First-principles data

ice XI (water) by r²SCAN => maximum thickness-extensional electromechanical coupling k_t² 12.7 %, maximum longitudinal piezoelectric strain coefficient 11.7 pC/N, maximum longitudinal piezoelectric stress coefficient 0.29 C/m2, largest transverse piezoelectric stress coefficient e31,f of a film clamped in plane 0.06 C/m2, largest g33 over all crystal orientations 389.8 mV m/N, maximum energy harvesting figure of merit e31,f²/ε 0.1 GPa
Na2PtF6 (sodium hexafluoroplatinate) (P321) by r²SCAN => maximum thickness-extensional electromechanical coupling k_t² 0.1 %, maximum longitudinal piezoelectric strain coefficient 1.6 pC/N, maximum longitudinal piezoelectric stress coefficient 0.04 C/m2, largest transverse piezoelectric stress coefficient e31,f of a film clamped in plane 0.06 C/m2, largest g33 over all crystal orientations 40.0 mV m/N, maximum energy harvesting figure of merit e31,f²/ε 0.1 GPa
Li2ZnCl4 (dilithium tetrachlorozincate) (I-42m) by r²SCAN+rVV10 => maximum thickness-extensional electromechanical coupling k_t² 3.9 %, maximum longitudinal piezoelectric strain coefficient 10.2 pC/N, maximum longitudinal piezoelectric stress coefficient 0.23 C/m2, largest transverse piezoelectric stress coefficient e31,f of a film clamped in plane 0.23 C/m2, largest g33 over all crystal orientations 236.0 mV m/N, maximum energy harvesting figure of merit e31,f²/ε 1.2 GPa
LiSrAlH6 (F-43m) by r²SCAN => maximum thickness-extensional electromechanical coupling k_t² 0.0 %, maximum longitudinal piezoelectric strain coefficient 0.5 pC/N, maximum longitudinal piezoelectric stress coefficient 0.03 C/m2, largest transverse piezoelectric stress coefficient e31,f of a film clamped in plane 0.03 C/m2, largest g33 over all crystal orientations 5.5 mV m/N, maximum energy harvesting figure of merit e31,f²/ε 0.0 GPa